Within r2SCAN+rVV10, polar Pca2₁ orthorhombic ZrO₂ (clamped to the polar phase's (011) plane at +1% biaxial strain, in its own lowest orientation) is found to have a mean Bader charge on Zr atoms of 2.69 e and a mean Bader charge on O atoms of -1.35 e.